{"compound": "O_i at the CoSi2(111)/Ti(0001) CSL interface (Si-terminated CoSi2)", "system": "1 solute per 0.86 nm², 7:12 surface unit cell match, twist angle 10.9°, Ti strain -2.2% and -2.2%", "method": "RPBE", "remark": "not checked against measurements; an idealized interface, with no sites tried inside the Ti; the partner has distorted; the interface was relaxed in a higher electronic state", "segregation energy from an interstitial site in bulk CoSi2 (negative if bound) (most stable site) [eV]": -4.43}
{"compound": "interstitial N at the coincidence interface of Si-terminated CoSi2(111) with bcc Ta(110)", "system": "1 solute per 1.22 nm², 5:8 surface unit cell match, twist angle 24.7°, Ta strain 0.5% and -1.5%", "method": "DFT-r2SCAN", "remark": "not checked against measurements; an idealized interface, with no sites tried inside the Ta", "segregation energy from an interstitial site in bulk CoSi2 (negative if bound) (most stable site) [eV]": -3.83}
{"compound": "interstitial B in the Σ5 (310)[001] symmetric tilt GB of CaF2-structured CoSi2", "system": "one solute per 0.89 nm² of boundary area", "method": "DFT-r2SCAN", "remark": "not checked against measurements", "segregation energy from an interstitial site in bulk CoSi2 (negative if bound) (most stable site) [eV]": -2.69}
{"compound": "interstitial F at the coincidence interface of Si-terminated CoSi2(111) with N-terminated wurtzite AlN(000-1)", "system": "most stable interstitial site, one solute atom per 1.10 nm², matched at 9:13 surface cells, rotated by 13.9°, AlN strained by 0.7% and 0.7%", "method": "DFT-r2SCAN", "remark": "not checked against measurements; an idealized interface, with no sites tried inside the AlN", "segregation energy from an interstitial site in bulk CoSi2 (negative if bound) [eV]": -3.07}
{"compound": "CoSi2(111)/3C-SiC(111) coincidence interface (Si/Si termination) containing interstitial F", "system": "lowest-energy interstitial site, 1 solute per 1.10 nm², 9:13 surface-cell coincidence, twist 13.9°, SiC strain 1.5% and 1.5%", "method": "DFT-r2SCAN", "remark": "not checked against measurements; an idealized interface, with no sites tried inside the SiC", "segregation energy from an interstitial site in bulk CoSi2 (negative if bound) [eV]": -3.08}
{"compound": "interstitial F at the coincidence interface of Si-terminated CoSi2(111) with β-Si3N4(0001)", "system": "lowest-energy interstitial site, 1 solute per 0.49 nm², 4:1 surface-cell coincidence, twist 0°, Si3N4 strain -1.2% and -1.2%", "method": "DFT-r2SCAN", "remark": "not checked against measurements; an idealized interface, with no sites tried inside the Si3N4", "segregation energy from an interstitial site in bulk CoSi2 (negative if bound) [eV]": -2.92}
{"compound": "interstitial H in the coincidence interface between N-terminated WC-type TaN(0001) and Si-terminated CoSi2(111)", "system": "1 solute per 0.86 nm², 7:12 surface unit cell match, twist angle 10.9°, TaN strain -2.2% and -2.2%", "method": "DFT-PBEsol", "remark": "not checked against measurements; an idealized interface, with no sites tried inside the TaN; a lower structure may exist; the clean interface may be only metastable", "segregation energy from an interstitial site in bulk CoSi2 (negative if bound) (most stable site) [eV]": -0.78}
{"compound": "interstitial F at the coincidence interface of Si-terminated CoSi2(111) with Ru(0001)", "system": "one solute atom per 0.86 nm², matched at 7:13 surface cells, rotated by 5.2°, Ru strained by 2% and 2%", "method": "DFT-r2SCAN", "remark": "not checked against measurements; an idealized interface, with no sites tried inside the Ru", "segregation energy from an interstitial site in bulk CoSi2 (negative if bound) (most stable site) [eV]": -1.16}
{"compound": "interstitial O at the coincidence interface of Si-terminated CoSi2(111) with two sheets of graphene", "system": "one solute atom per 1.10 nm², matched at 3:7 surface cells, rotated by 10.9°, graphene strained by 0.1% and 0.1%", "method": "r2SCAN+rVV10", "remark": "not checked against measurements; an idealized interface, with no sites tried inside the graphene", "segregation energy from an interstitial site in bulk CoSi2 (negative if bound) (most stable site) [eV]": -1.47}